Computed values

Formula	Space group	System	Method	Remark	Energy of substitution [eV]
Sn4S3Se5	P3m1	I substituting for Se (site 2 of 5), 1 in 15	rSCAN	doubtful: it includes the strain energy of another functional's geometry	0.36
monoclinic niobium tetratelluride (NbTe4)	C2/c, #15	Nb-site Hf, 1/6 substitution	MACE-MPA-0 (machine-learned potential)	-	-0.85